{"compound": "bilayer of α-In2Se3-type Al2Se3 (fourfold side up) on α-In2Se3-type Al2Se3 (fourfold side down) midway between AbBcA BcAaB and AbBcA CaBbC stacking", "system": "stacking notation starts at the bottom, capitals mark anions", "method": "rev-vdW-DF2", "remark": "not checked against measurements; sensitive to the choice of valence shells", "E_rel (reference: AbBcA BcAaB stacking) [meV per unit cell]": 20.66, "spacing of the atomic planes bounding the van der Waals gap [Å]": 3.340}